First-principles data

HfZrTiSe6 [P3m1], Sc on the Hf site (ScHf), on 1 of 4 sublattice sites by optB88-vdW (remark: doubtful: it includes the strain energy of another functional's geometry) -> substitution energy -0.05 eV
Ta2NbN3 [P-62m], Sb on the Nb site (SbNb), on 1 of 6 sublattice sites by MACE-MPA-0 (machine-learned potential) -> substitution energy 5.64 eV